Simulation summary

Q: What does HSE06 hybrid DFT give for Ba(SCN)Cl·H2O (space group Pnma)?
A: The theoretical electronic band gap is 6.1 eV.

Q: What does r2SCAN meta-GGA give for Am2Hf2O7 (space group Fd-3m)?
A: The theoretical electronic band gap is 0.5 eV.

Q: What does HSE06 hybrid DFT give for CsNiPdF5 (space group Imma)?
A: The theoretical electronic band gap is 3.0 eV.

Q: What does HSE06 hybrid DFT give for Cs3K2P4 (space group C2/m)?
A: The theoretical electronic band gap is 0.6 eV.

Q: What does GW (G0W0@r²SCAN) give for double perovskite Ca2TiSiO6?
A: The theoretical electronic band gap is 4.7 eV.

Task: estimate the HSE06 hybrid DFT result for C8H6CrO3 (space group P2_1/c).
Answer: theoretical electronic band gap 4.8 eV

Task: estimate the r²SCAN+U result for MgCo3O6 (space group C2).
Answer: theoretical electronic band gap 1.6 eV

Task: estimate the HSE06 hybrid DFT result for Sr4LaFe4CrO15 (space group Cm).
Answer: theoretical electronic band gap 1.3 eV

Q: What does r²SCAN+rVV10 give for C12H12Cu2N8 (space group P2_1/c)?
A: The theoretical electronic band gap is 1.8 eV.

Q: What does HSE06 hybrid DFT give for Cs3LaI6 (space group P4_2/m)?
A: The theoretical electronic band gap is 4.2 eV.

Q: What does HSE06 hybrid DFT give for Rb2NaAmF6 (space group I4/m)?
A: The theoretical electronic band gap is 3.6 eV.

Q: What does r2SCAN meta-GGA give for MnAu8Ga2 (space group P-1)?
A: The theoretical electronic band gap is 0.0 eV.